Computed values

optB88-vdW//rev-vdW-DF2 run on loss of one H atom from adsorbed CH₂CCHCC to the Al/Ni-terminated NiAl(110) surface, leaving CHCCHCC* and H* (remark: the same calculation in rev-vdW-DF2 missed its lab check) finished: energy barrier for the surface reaction from the adsorbed initial state = 1.24 eV